1. alpha-quartz SiO2 (No. 154), hydrogen-carbon pair (H(i)–C(Si)), charge 0, spin 1/2, about C1 symmetry, nucleus: O with 1 C at 1.38 Å and 1 Si at 1.65 Å, 1.38 Å from the atom with the most spin: PBEsol on HSE06 geometries (remark: this charge is never the stable one) isotropic ¹⁷O hyperfine coupling a -10.1 MHz, axial ¹⁷O hyperfine coupling b (A∥ = a + 2b) -15.5 MHz, quadrupole coupling eQVzz/h of ¹⁷O -8.63 MHz, net spin on the atom (in its Voronoi cell) 0.086 electrons
2. Cl-covered Pt(111) at a coverage of 15.0 Cl atoms/nm², starting from the clean surface, surface unit cell of 0.80 nm²: r²SCAN+rVV10 (remark: a rebuilt layer, which a real surface needn't reach; r2SCAN+rVV10's magnetism here may be an artefact) mean Bader charge before the modification (surface Pt bonded to 1 Cl of the added atoms) -0.04 e, mean Bader charge after the modification (surface Pt bonded to 1 Cl of the added atoms) 0.15 e, mean length of the intact back bonds to Pt before the modification (surface Pt bonded to 1 Cl of the added atoms) 2.782 Å, mean length of the intact back bonds to Pt after the modification (surface Pt bonded to 1 Cl of the added atoms) 2.777 Å
3. an antiparallel bilayer of SnS2 in AbC AcB stacking, under a vertical pressure of 2 GPa, sites lettered from the bottom, anions in capitals: HSE06 on r²SCAN+rVV10 geometries (remark: not checked against measurements) valence band maximum relative to the vacuum above (at 0.32 of the way from Γ to M) -7.356 eV, share of the valence band maximum on layer 1 from the bottom 56 %, share of the valence band maximum on layer 2 from the bottom 44 %, conduction band minimum relative to the vacuum above (at M) -5.025 eV, share of the conduction band minimum on layer 1 from the bottom 36 %, share of the conduction band minimum on layer 2 from the bottom 64 %
4. silicon (amorphous, hydrogenated, 10 at.% H, cell formula H12Si108), one H2O molecule, bottleneck of one simulation cell, 8-membered Si ring, centred 1.77 Å from the closest atom of the pristine glass, closest contact O···Si 1.91 Å: PBE0-D3(BJ) on r²SCAN+rVV10 geometries (remark: not checked against measurements; a learned potential made the glass; bonds of the glass change; for the intact gas, which may also react with the glass; a lower path may be missing) barrier to permeation (highest point of the easiest path through the glass, relative to the free gas) 2.72 eV, barrier to diffusion (highest point of the easiest path through the glass, relative to the lowest site) 3.26 eV
5. H-covered Si(001)-2×1 with unrebonded SB steps, reaction SiH4(g) + H* → SiH3* + H2(g) (exchange with a surface group; the molecule's Si atom gives one of its own H atoms to the leaving group, and takes the surface's) at a surface Si atom at a step's edge, 4.73 nm² cell: ωB97M-V//r²SCAN+rVV10 (remark: not checked against measurements; a lower path may exist) activation barrier (from the adsorbed state) 2.48 eV, transition-state energy (relative to the separated reactants) 2.24 eV, reverse barrier (from the adsorbed products) 2.25 eV, overall barrier (largest rise from any state to a later one, desorption included) 2.48 eV
6. amorphous InGaZnO4 of low density (4.75 g/cm³), O atom (bonded to 1 Ga and 2 Zn at 1.83 to 1.99 Å), defect-free, quenched sample 8: r2SCAN meta-GGA (remark: such values missed their lab check; a learned potential made the glass; the sign means little, as η is near 1) quadrupole coupling C_Q of ¹⁷O 5.00 MHz, field-gradient asymmetry η 0.96
7. atomic Si adsorbed on Co/Si-terminated CoSi(100) precovered with 14.1 Si per nm², 1.56 nm² surface supercell: r²SCAN+rVV10//rev-vdW-DF2 (remark: the same calculation in rev-vdW-DF2 missed its lab check on clean surfaces; an adsorbed state may be short-lived; the slab's lower magnetic state isn't used; the clean surface's cell may differ in width) change in adsorption energy from the clean surface (positive if weaker) 0.34 eV
8. amorphous mixed oxide of indium, gallium and zinc in the atomic proportions 4:2:3, In atom (bonded to 5 O; 3.20 Å from the defect) at an O vacancy holding one H (charge -1; as H on metal; the missing O was bonded to 1 In, 1 Ga and 2 Zn; nearest metals Zn at 1.6 Å, In at 2.0 Å, In at 2.2 Å, Zn at 2.3 Å and Ga at 3.0 Å): r2SCAN meta-GGA (remark: not checked against measurements; a learned potential made the glass; it may ionize in a larger cell; metals trap two of the electrons, and in HSE06 such forms are almost never as stable as charge +1; without the cell's charged background, about 0.2 eV higher per unit of positive charge; with the core hole its sign may differ) initial-state In 1s binding-energy shift (relative to its element's mean in the defect-free film) 0.27 eV, initial-state In 1s binding-energy shift (relative to the same atom without the defect) -0.35 eV
9. hydroxylated monoclinic HfO2(-111), with 2.3 terminal OH and 2.3 bridging OH per nm², surface Hf atom (bonded to 6 O, and to O of the adsorbate; 1.6 Å below the adsorbate-free surface's top heavy atom; one of 2 alike) beside intact adsorbed SiPh(OMe)3, coverage 0.76 per nm²: PBEsol ΔSCF on r²SCAN+rVV10 geometries (remark: its lab check passed, but had no case like this; its calibration, in a metal, may not carry over; less sure for a transition metal in a compound) core-level Hf 4f7/2 binding energy (from the vacuum level of the adsorbate-free surface, calibrated to one measured line) 21.08 eV
10. wurtzite GaN, osmium substituting for gallium (OsGa), overall spin moment 2 μB when the defect charge is +3, 1 μB when it is +2: HSE06 hybrid DFT transition level above valence band (+3/+2) 0.39 eV, transition level below conduction band (+3/+2) 2.82 eV
11. O-deficient, Nd-doped monoclinic Hf0.5Zr0.5O2 (P21/c), 12.5% of cation sites holding Nd and 3.12% of O sites empty for charge neutrality, fully relaxed, single Hf14Zr14Nd4O62 SQS: r²SCAN+rVV10 (remark: not checked against measurements) Hill bulk modulus 177 GPa, Hill shear modulus 85 GPa
12. Al3V (I4/mmm), stoichiometric crystal, D022 structure: RPBE + transition-state theory with r²SCAN vibrations (remark: the same calculation in r2SCAN missed its lab check on diffusion in compounds; uses lower magnetic states in which it wasn't relaxed; a lower path may exist) Arrhenius activation energy at 300 °C of the net-transport (not tracer) diffusivity of V (along c) 3.77 eV, log10 of the net-transport (not tracer) diffusivity of V in cm²/s at 100 °C (along c) -50.5, log10 of the net-transport (not tracer) diffusivity of V in cm²/s at 300 °C (along c) -32.7, log10 of the net-transport (not tracer) diffusivity of V in cm²/s at 400 °C (along c) -27.8
13. the first transition state in the aqueous cleavage of the Si-O bond of Si(OH)3-OB(OH)2 (a cluster model of borosilicate glass) by water, 3 further explicit waters, in pure water, associative path; at this point: Si-O forms: ωB97M-V/SMD//B3LYP-D4 Si-O Wiberg bond order (bond to the leaving group) 0.61, intrinsic atomic orbital charge on the central Si 1.91 e, intrinsic atomic orbital charge on the leaving O -0.89 e, Si-O Wiberg bond order (forming bond) 0.23
14. amorphous Ga-Zn oxide (Ga:Zn = 1:2): r2SCAN meta-GGA (remark: a learned potential made the glass) share of linked metal-oxygen polyhedra that share a corner 89 %, share of linked metal-oxygen polyhedra that share an edge 11 %, share of linked metal-oxygen polyhedra that share a face 0 %
15. amorphous In-Ga-Zn oxide (In:Ga:Zn = 2:3:1), Ga atom (bonded to 4 O; 3.73 Å from the defect) at interstitial H (charge +1; as a hydroxyl; nearest metals Ga at 2.4 Å, In at 2.6 Å, In at 2.9 Å, Zn at 3.0 Å and Ga at 3.1 Å): r2SCAN meta-GGA (remark: not checked against measurements; a learned potential made the glass; includes a lasting rearrangement of the glass; without the cell's charged background, about 0.2 eV higher per unit of positive charge; with the core hole its sign may differ) initial-state Ga 1s binding-energy shift (relative to its element's mean in the defect-free film) 0.01 eV, initial-state Ga 1s binding-energy shift (relative to the same atom without the defect) 0.04 eV
16. aqueous cleavage of the Si-O bond of Si(OH)3-OAs(OH)2 (a cluster model of arsenic-doped oxide) by water (helped by H3PO4), 1 M etchant, 3 more waters treated explicitly, associative channel: ωB97M-V/SMD//B3LYP-D4 (remark: this method missed its lab check; in ωB97M-V/SMD it lies below a neighboring minimum, so is no barrier from that side) Gibbs energy of the first transition state relative to the separated reactants (Si-O forms, 25 °C) 55.9 kJ/mol